First-principles data

Formula	System	Method	Remark	Quadrupole coupling C_Q of ¹⁷O [MHz]
amorphous In-Ga oxide (In:Ga = 1:2)	O atom (bonded to 1 In and 2 Ga; 2.33 Å from the defect) at interstitial H (charge -1; as H on metal; nearest metals Ga at 1.7 Å, In at 1.9 Å, In at 2.4 Å, Ga at 2.9 Å and Ga at 3.4 Å)	HSE06 on r2SCAN geometries	such values missed their lab check; a learned potential made the glass; usually not the lowest form at this charge	5.47